HfVI6 (C2/m), +1.5% biaxial strain in the (0001) plane by rVV10 -> frequency of the highest optical mode at Γ in the computed cell 202.8 1/cm, largest single-site spin moment (m_max) 2.495 μB, strain-induced change in total energy 1.616 meV per atom, mean in-plane stress σ_∥ (positive = tensile) 0.446 GPa